First-principles data

clean (111) surface of copper, reaction [C6H5N]H* + Al(iBu)3 → [C6H5N]Al(iBu)2* + isobutane (Al(iBu)3 = triisobutylaluminium) at a full inhibitor layer of aniline (bound by aniline → C6H6N* + ½ H2; 5.4 per nm²), 1.48 nm² periodic slab, gas held at 10 Pa by transition-state theory on rev-vdW-DF2//r2SCAN+rVV10 (remark: not checked against measurements; a lower path may exist; from a constrained structure, not a true saddle; with estimated vibrations) -> log10 k_fwd (k_fwd in s⁻¹, adsorbed reactant) at 250 °C -48.2
clean (0001) surface of ruthenium, reaction Hf(NEtMe)4 → Hf(NEtMe)3* + NEtMe* (Hf(NEtMe)4 = tetrakis(ethylmethylamido)hafnium) at a full inhibitor layer of pyridine (bound by pyridine → pyridine*; 2.5 per nm²), 1.57 nm² periodic slab, gas held at 10 Pa by transition-state theory on rev-vdW-DF2//r2SCAN+rVV10 (remark: not checked against measurements; an unconfirmed saddle; the inhibitors move aside, over an unknown barrier; with estimated vibrations) -> log10 k_fwd (k_fwd in s⁻¹, adsorbed reactant) at 250 °C -2.3
clean (100)-oriented TiN surface, reaction [C6H6N]* + Ru(acac)2(CO)2 → [C6H6N]Ru(acac)2(CO)* + CO (Ru(acac)2(CO)2 = bis(acetylacetonato)dicarbonylruthenium) at a full inhibitor layer of aniline (bound by aniline → C6H6N* + ½ H2; 4.5 per nm²), 1.78 nm² periodic slab, gas held at 10 Pa by transition-state theory on rev-vdW-DF2//r2SCAN+rVV10 (remark: not checked against measurements; from a constrained structure, not a true saddle; with estimated vibrations) -> log10 k_fwd (k_fwd in s⁻¹, adsorbed reactant) at 250 °C -50.1
clean (110) surface of tungsten, reaction Mo(cht)(CO)3 → C10H7MoO3* + H* (by C-H scission; Mo(cht)(CO)3 = tricarbonyl(cycloheptatriene)molybdenum) at a full inhibitor layer of pyridine (bound by pyridine → C5H4N* + ½ H2; 4.7 per nm²), 1.48 nm² periodic slab, gas held at 10 Pa by transition-state theory on optB88-vdW//r2SCAN+rVV10 (remark: not checked against measurements; the inhibitors move aside, over an unknown barrier; the reference layer relaxed to a lower form; with estimated vibrations) -> log10 k_fwd (k_fwd in s⁻¹, adsorbed reactant) at 250 °C -16.5
amorphous HfO2 with 6.7 OH per nm², reaction [C7H5O2]* + HfCl4 → Cl* + [C7H5O2]HfCl3* at a full inhibitor layer of benzoic acid (bound by PhCOOH + OH* → C7H5O2* + H2O; 5.0 per nm²), less one molecule per cell,, 1.19 nm² cell, gas at 10 Pa by transition-state theory on ωB97M-V//r2SCAN+rVV10 (remark: not checked against measurements; an unconfirmed saddle; one patch of a glass that a learned potential made; with estimated vibrations) -> log10 k_fwd (k_fwd in s⁻¹, adsorbed reactant) at 250 °C 9.3
bare a-Al2O3, reaction SiMe3(NMe2) → SiC4H12N* + CH3* (SiMe3(NMe2) = (dimethylamino)trimethylsilane), 1.11 nm² periodic slab, gas held at 10 Pa by transition-state theory on optB88-vdW//r2SCAN+rVV10 (remark: r2SCAN+rVV10 missed its lab check on sticking probabilities; one patch of a glass that a learned potential made) -> log10 k_fwd (k_fwd in s⁻¹, adsorbed reactant) at 250 °C 2.0, log10 of the reverse rate constant in s⁻¹ at 250 °C -2.8, log₁₀ of the forward reaction rate per surface site (s⁻¹) at 250 °C, back reaction ignored 2.0
Cl-terminated α-cristobalite SiO2(101) (4.9 Cl/nm²), reaction Cl* + Hf(MeCp)2Me(OMe) → Me* + Hf(MeCp)2Cl(OMe) (Hf(MeCp)2Me(OMe) = methoxo(methyl)bis(methylcyclopentadienyl)hafnium), 1.63 nm² periodic slab, gas held at 10 Pa by transition-state theory on rev-vdW-DF2//r2SCAN+rVV10 (remark: this method missed its lab check on sticking probabilities; a higher saddle may lie on the way; with estimated vibrations) -> log10 k_fwd (k_fwd in s⁻¹, adsorbed reactant) at 250 °C -1.3
clean (110) surface of molybdenum, reaction Ru(EtCp)(dmpd) → Ru(EtCp)* + dmpd* (Ru(EtCp)(dmpd) = (2,4-dimethylpentadienyl)(ethylcyclopentadienyl)ruthenium), 1.12 nm² periodic slab, gas held at 10 Pa by transition-state theory on rev-vdW-DF2//r2SCAN+rVV10 (remark: this method missed its lab check on sticking probabilities; a higher saddle may lie on the way; crowded by its periodic images; the adsorbed molecule has a nearly broken bond; with estimated vibrations) -> log10 k_fwd (k_fwd in s⁻¹, adsorbed reactant) at 250 °C 5.1
bare cubic TaN(100), distorted, reaction Mo(PhEt)2 → C16H19Mo* + H* (by C-H scission, with the H going to the surface's N; Mo(PhEt)2 = bis(ethylbenzene)molybdenum), 1.54 nm² cell, gas at 10 Pa by transition-state theory on optB88-vdW//r2SCAN+rVV10 (remark: r2SCAN+rVV10 missed its lab check on sticking probabilities; a higher saddle may lie on the way; a structure isn't fully relaxed; its electronic state is in doubt; the adsorbed molecule has a nearly broken bond; the ideal slab's distortion is peculiar to this cell; with estimated vibrations) -> log10 k_fwd (k_fwd in s⁻¹, adsorbed reactant) at 250 °C 7.8
H–Si(110) (every top-layer Si singly H-terminated), reaction Si-H* + Ge2H6 → Si-GeH2(GeH3)* + H2, 1.25 nm² periodic slab, gas held at 10 Pa by transition-state theory on HSE06-D3(BJ)//r2SCAN+rVV10 (remark: r2SCAN+rVV10 missed its lab check on sticking probabilities; a lower path may exist; with estimated vibrations) -> log10 k_fwd (k_fwd in s⁻¹, adsorbed reactant) at 250 °C -11.3